* AgNi2GaF8 (Cmmm, #65), (100)-oriented surface, 10.0 Å thick layer: HISS CBM depth below vacuum 3.83 eV
* ordered In0.6Al0.4P0.8As0.2 (C2, #5), (100)-oriented surface, 4.5 Å thick layer: hybrid DFT (HSE06) CBM depth below vacuum 4.29 eV
* strontium titanium oxide (P21/m, #11), (100)-oriented surface, 10.8 Å thick layer: hybrid DFT (HSE06) CBM depth below vacuum 1.65 eV; vs experimental value: SrTiO3 (perovskite, Pm-3m): electron affinity = 4.1 eV
* CaSb2F12 (P-1), sheet, 2 layers: HISS+SOC CBM depth below vacuum 4.75 eV